## orthorhombic rubidium zirconium arsenide (Rb₂ZrAs₂) (Ibam)
HSE06 results
calculated band gap: 1.20 eV

## trigonal barium indium lead hydride (BaInPbH) (P3m1)
r²SCAN+rVV10 results
calculated band gap: 0.11 eV

## monoclinic SiO₂ (C2/m)
HSE06 results
calculated band gap: 7.52 eV
expt.: SiO2 (α-quartz, P3121): band gap = 8.9 eV

## orthorhombic bismuth nickel telluride (BiNiTe) (Pmn2₁)
HSE06 results
calculated band gap: 0.00 eV

## orthorhombic manganese boride (MnB₄) (Pnnm)
HSE06 results
calculated band gap: 0.00 eV

## orthorhombic sodium calcium molybdenum fluoride (Na₂CaMoF₈) (Pmmm)
HSE06 results
calculated band gap: 3.29 eV

## monoclinic barium hafnium vanadium oxide (Ba₃HfV₂O₉) (C2)
HSE06 results
calculated band gap: 2.58 eV

## Co3SnTe5 (P2/m)
HSE06 results
calculated band gap: 0.00 eV

## TaFe4Rh (F-43m)
HSE06 results
calculated band gap: 0.00 eV

## tetragonal Cs₃SiF₇ (P4/mbm)
r2SCAN results
calculated band gap: 6.76 eV

## tetragonal nickel platinum germanide (NiPtGe) (P4/nmm)
HSE06 results
calculated band gap: 0.00 eV

## Cs3NdPm2Te6 (C2/m)
HSE06 results
remark: 4f levels left out
calculated band gap: 1.87 eV

## K2IrCl4F2 (I4/mmm)
HSE06 results
calculated band gap: 1.77 eV

## orthorhombic CaCuGa₂ intermetallic (Cmcm)
r2SCAN results
calculated band gap: 0.00 eV

## trigonal Ti₃PoCl₇ (P3m1)
r²SCAN+U+rVV10 results
calculated band gap: 1.12 eV

## K3Zn2MnF9 (P4/mmm)
HSE06 results
calculated band gap: 4.30 eV

## monoclinic tantalum vanadium gallium carbide (Ta₄V₂Ga₃C₃) (C2/c)
r2SCAN results
calculated band gap: 0.00 eV

## hexagonal nickel gold oxide (NiAuO₂) (P6₃/mmc)
HSE06 results
calculated band gap: 0.00 eV

## tetragonal Pt₂Ni₂GeSi (P4mm)
HSE06 results
calculated band gap: 0.00 eV

## monoclinic Sr₃Mg₂In₄ intermetallic (C2/m)
r2SCAN results
calculated band gap: 0.00 eV

## tetragonal Mn₄OF₆ (P4₂/nmc)
HSE06 results
calculated band gap: 4.11 eV

## orthorhombic Na₂CsBSe₃ (Pmmn)
HSE06 results
calculated band gap: 2.87 eV

## orthorhombic silver scandium fluoride (AgScF₄) (Cmmm)
HSE06 results
calculated band gap: 4.60 eV

## MgIn2Se4 (I-42m)
r²SCAN+rVV10 results
calculated band gap: 1.53 eV

## LTO CuLa₂O₄
HSE06 results
calculated band gap: 3.26 eV

## NbTcSe4 (Cm)
HSE06 results
calculated band gap: 0.00 eV

## TlCdBrCl2 (Cmcm)
HSE06 results
calculated band gap: 3.62 eV

## Na3Ce2TiSe6 (C2/m)
r²SCAN+rVV10 results
calculated band gap: 0.16 eV

## trigonal rubidium silver manganese bromide (RbAgMn₂Br₈) (P3̄)
HSE06 results
calculated band gap: 0.19 eV

## orthorhombic magnesium tungsten oxide (Mg₂WO₅) (Cmcm)
GW (G₀W₀@r²SCAN) results
calculated band gap: 4.65 eV

## orthorhombic radium silver sulfide (RaAg₄S₃) (Cmcm)
r2SCAN results
calculated band gap: 0.53 eV

## SrPdPt2Ge2 (P-3m1)
r2SCAN results
calculated band gap: 0.00 eV